First-principles data

crystal; case; method; remark; result
third transition state in the aqueous cleavage of the Si-O bond of Si(NH2)2(OH)-OSiH3 (a cluster model of silicon oxynitride) by H3PO4 with H3O⁺; "3 further explicit waters, etchant at 1 mol/L, its parts already together, associative path; at this point: H transfer"; B3LYP-D4/C-PCM; -; "Si-O distance (bond to the leaving group) 1.629 Å; magnitude of the imaginary frequency 914 cm-1"
Cu(dmap)2 adsorbed on Al-terminated θ-CuAl2(001) precovered with 2.7 CH3CH(CH2)CH3 per nm²; 1.83 nm² cell, dmap: 1-dimethylamino-2-propoxide; RPBE//rev-vdW-DF2; "the same calculation in rev-vdW-DF2 missed its lab check on clean surfaces; the surface itself rearranges; the layer rearranges into a higher form than its reference, and a lower one may exist; the search may have missed a lower arrangement of the layer"; adsorption energy (negative if bound) 0.01 eV